Simulation summary

Crystal	Space group	System	Functional	Remark	Highest optical phonon frequency at Γ [cm⁻¹]
PtCu3Ag2	P-3m1	-	MACE-MPA-0 (machine-learned potential)	without LO-TO splitting	206
AlBN2	Pmc21	at 6 GPa	GGA-PBEsol	without LO-TO splitting	1029